Simulation summary

- a-Si3N4 with 4.3 NH2/nm² and 4.3 NH/nm², etch step (*N)2(*NH)Si(NH2) + HF(g) → (*N)2SiF(NH2)···*NH2 (HF adding across the Si-N back bond (to *NH)), at the Si that starts bonded to N at 1.71, N at 1.71, N at 1.81 and N at 1.85 Å, 1.16 nm² cell: rev-vdW-DF2//r2SCAN+rVV10 (remark: not checked against measurements; one patch of a glass that a learned potential made; one site of one small amorphous model; the surface is metastable, as it has a lower form) energy of adsorption before reaction (negative = favourable) -0.90 eV
- amorphous mixed oxide of indium, gallium and zinc in the atomic proportions 2:1:2, O atom (bonded to 1 In, 1 Ga and 2 Zn; to 1 In, 1 Ga and 1 Zn without the defect; 2.96 Å from the defect) at interstitial H (charge -1; as H on metal; nearest metals Zn at 1.5 Å, Zn at 1.9 Å, Zn at 2.3 Å, In at 2.7 Å and Zn at 3.3 Å): HSE06 on r2SCAN geometries (remark: such values missed their lab check; a learned potential made the glass; usually not the lowest form at this charge; includes a lasting rearrangement of the glass) C_Q (e²qQ/h) of ¹⁷O 2.81 MHz
- Si(001) 2×1 surface, H-terminated away from the reaction site, with one Sb atom in the nearest top-layer site of the same kind not bonded to the reaction site, reaction SiHCl3(g) → SiHCl2* + Cl* (dissociative adsorption) at the two atoms of one dimer (bare Si and bare Si), no hydrogen adsorbed on antimony, 2.36 nm^2 supercell: r2SCAN+rVV10 (remark: this method missed its lab check on barriers) activation energy from the adsorbed state 0.18 eV, ETS relative to separated reactants -0.21 eV, reverse reaction barrier 2.23 eV, overall kinetic barrier (largest cumulative energy climb between any state and a later one) 0.18 eV
- gas-phase ligand-exchange reaction WO2Cl2 + Zn(C2H5)2 → WO2(C2H5)Cl + Zn(C2H5)Cl: ωB97M-V//ωB97X-D3(BJ) (remark: not checked against measurements) ΔH‡(298 K) relative to separated reactants on the singlet surface -2.6 kJ/mol
- regular Si-O bond near the interface of HfO2/SiO2 on Si(001), 1.7 Å into the amorphous SiO2 from interface 1, the upper (001) face of Si against SiO2, total charge 0, reaction: among the atoms of Si-O + H2, a step that breaks Hf-H and H-H and forms O-H and Si-H: r²SCAN (remark: one path at one site in one model; a more direct path may be much lower; not checked against measurements) forward reaction barrier 2.99 eV, activation energy of the reverse reaction 0.96 eV
- InGaZnO4 in a low-density amorphous state at 4.75 g/cm³, O atom (neighbours Zn at 1.99 Å (which has 3 O), Zn at 2.05 Å (3 O), In at 2.16 Å (5 O), In at 2.17 Å (5 O); 2.8 Å from the defect) at an O vacancy (charge 0; the missing O was bonded to 1 In and 3 Zn; nearest metals Zn at 1.6 Å, In at 1.6 Å, Zn at 2.3 Å, Zn at 3.0 Å and Zn at 3.1 Å): r2SCAN with half a core hole (remark: such values missed their lab check; a learned potential made the glass; includes a lasting rearrangement of the glass) defect-induced shift of the same atom's O K-edge onset 0.23 eV, ΔE_centroid (O K-edge XAS, relative to the same atom without the defect) 0.09 eV
- gas-phase dissociation GeMe3Et → GeMe2Et + CH3: r2SCAN-D4//ωB97X-D3(BJ) (remark: not checked against measurements) bond dissociation energy D_0 3.16 eV
- Mo((CH3)3CN)2(N(CH3)2)2 adsorbed on Mo(110) precovered with 9.1 O per nm², 1.75 nm² cell: optB88-vdW//rev-vdW-DF2 (remark: the same calculation in rev-vdW-DF2 missed its lab check on clean surfaces; the layer rearranges into a higher form than its reference, and a lower one may exist) surface binding energy of the adsorbate, Eb (negative if bound) -3.06 eV, ΔE_ads relative to the clean surface (positive = weaker adsorption) 1.63 eV
- gallium nitride (GaN), Li-for-Ga substitution, defect charge of -2: GGA-PBEsol nearest-neighbor Li–N distance (3 N atoms) 2.01 Å, Li–N bond-stretching force constant (3 nearest N neighbours) 2.2 eV/Å², Li–N distance (4th nearest N atom) 2.03 Å, bond-stretching force constant k between Li and its 4th closest N atom 1.9 eV/Å²
- vanadium trialuminide (VAl3) in I4/mmm, (110) surface plane, outer planes as cut: AlV/Al2/AlV/Al2 at depths of 0.0/1.3/2.7/4.0 Å, axes: 3.8 × 3.8 × 8.3 Å: RPBE//rev-vdW-DF2 (remark: not checked against measurements) surface energy γ (at mid-range chemical potentials) 2.18 J m⁻²
- titanium nitride (TiN) in Fm-3m, step running along the [010] direction on the (100) facet, obtained from the unreconstructed stepped (201) surface with single-layer steps and 4.2 Å terraces: GGA-PBEsol reduction in step energy per period due to relaxation 349 meV, number of extra broken bonds per step period relative to the terraces (2.53 Å cutoff) 2, step-edge repeat length 4.21 Å, ledge height 2.11 Å
- gas-phase reaction SiF2I2 → SiF2I + I: RPBE//PBE0-D3(BJ) reaction enthalpy ΔrH at T = 298 K 262.8 kJ/mol
- Si dangling bond (backed by three N) with added OH near the interface of Si3N4 on the polar faces of GaN, 1.0 Å into amorphous Si3N4 from interface 2 (N face, (000-1), of GaN): r²SCAN (remark: one site in one model; the site was built around H, so may be tight; a lower structure may be missing; not checked against measurements) passivation reaction energy (negative if exothermic) exchanging atoms with O2 molecules and H2 molecules (Fermi level at mid-gap of GaN) -4.02 eV, passivation reaction energy (negative if exothermic) from H2O, releasing 1/2 H2 (Fermi level at mid-gap of GaN) -1.54 eV
- Ti(N(CH3)2)4 adsorbed on Si/Ti-terminated C54-TiSi2(131) (axes a < b < c): rev-vdW-DF2 (remark: some starts fell apart, so it may be short-lived) ΔZPVE on adsorption 0.16 eV, total net Bader charge summed over the adsorbate atoms -0.61 e, change in work function due to adsorption of one adsorbate per 1.84 nm² -0.90 eV, largest harmonic frequency of the adsorbed species 3089 cm⁻¹
- a-SiO2 with a surface OH coverage of 4.1 per nm², bis(ethylcyclopentadienyl)ruthenium adsorbed on a full inhibitor layer of (diethylamino)trimethylsilane (bound by SiMe3(NEt2) + H* → SiC3H9* + C4H11N; 2.8 per nm²), less one molecule per cell,, A = 1.45 nm² per cell: transition-state theory on r2SCAN+rVV10 (remark: not checked against measurements; one patch of a glass that a learned potential made; the slab has a lower form; with estimated vibrations) activation energy for molecular desorption from the Arrhenius equation at 250 °C 0.71 eV, log10(ν_des / s⁻¹) for desorption of the intact molecule at 250 °C 18.2, log10 of the rate coefficient for molecular desorption in s⁻¹ at 150 °C 9.8, log10 of the rate coefficient for molecular desorption in s⁻¹ at 250 °C 11.4, log10 of the rate coefficient for molecular desorption in s⁻¹ at 350 °C 12.5
- Ru(CH2CCH2)_ads → Ru_ads + CH2CCH2_ads on ruthenium (0001): r2SCAN+rVV10//rev-vdW-DF2 (remark: the same calculation in rev-vdW-DF2 missed its lab check) energy barrier for the surface reaction from the adsorbed initial state 0.36 eV
- monoclinic Hf0.5Zr0.5O2, space group P21/c, doped with scandium (6.25% of cation sites) and containing 1.56% compensating oxygen vacancies, lattice-matched to the polar phase's (001) plane under -2% biaxial strain, own minimum-energy orientation, cation disorder from a single Hf15Zr15Sc2O63 SQS: r2SCAN+rVV10 volumetric mass density 7.937 g cm⁻³, effective polar-mode frequency 367 cm⁻¹
- the gas-phase ion-pair formation e⁻ + SiMe3(iBu) → SiMe2(iBu)⁺ + CH3⁻ + e⁻: ωB97M-V//ωB97X-D3(BJ) (remark: not checked against measurements) 0 K thermochemical threshold energy 9.73 eV
- InP(110) (clean surface), C atom (bonded to 3 H and C) of intact adsorbed EtSH, adsorption density 0.68 nm⁻²: r2SCAN ΔSCF on r2SCAN+rVV10 geometries (remark: not checked against measurements) ΔEB(C 1s) relative to C bonded to 3 H and C in C2H5SH(g) -0.62 eV, initial-state part of the C 1s shift (relative to C bonded to 3 H and C in gaseous EtSH) 0.75 eV, final-state (screening) part of the C 1s shift (relative to C bonded to 3 H and C in gaseous EtSH) -1.37 eV
- Ni3AuSi6 in R-3m, r2SCAN structure: r2SCAN+SOC vF (Fermi-surface average) 9.94 ×10⁵ m/s
- one Ne atom on free-standing monolayer 1H-WS2 with two S vacancies, one in each face and as close as they can be: r2SCAN+rVV10 (remark: r2SCAN+rVV10 missed its lab check on the few such cases measured; bonds of the sheet break open; new bonds form within the sheet) transition-state energy ETS for crossing the membrane, relative to the free gas 6.67 eV, activation energy for permeation from the physisorbed state 6.76 eV
- dissociation of an isolated FNO molecule into NF and O⁻ upon capture of a free electron: ωB97M-V//ωB97X-D3(BJ) (remark: not checked against measurements) 0 K thermochemical threshold energy 4.31 eV
- P replacing one S atom in isolated 1L puckered SnS: r2SCAN+rVV10 (remark: such values missed their lab check) (+1/0) thermodynamic transition level above the valence band edge 0.24 eV, donor ionization energy (+1/0) 1.63 eV, defect level ε(+1/0) with respect to the vacuum level -4.71 eV, acceptor ionization energy (0/-1) 0.53 eV, (0/-1) thermodynamic transition level below the conduction band edge 1.34 eV, defect level ε(0/-1) with respect to the vacuum level -4.42 eV
- amorphous HfO2 surface at a coverage of 6.7 OH per nm², F atom (bonded to Cl, and to Hf of the surface) of intact adsorbed ClF3, adsorption density 0.84 nm⁻²: HSE06 ΔSCF on r2SCAN+rVV10 geometries (remark: not checked against measurements; one small patch, and a learned potential made the glass; at best metastable, as a reacted form is lower; less sure, as electrons probably drifted into a level that the hole pulls down) shift in fluorine 1s binding energy from that of fluorine bonded to chlorine at a distance of 1.71 Å in ClF3 vapour -3.24 eV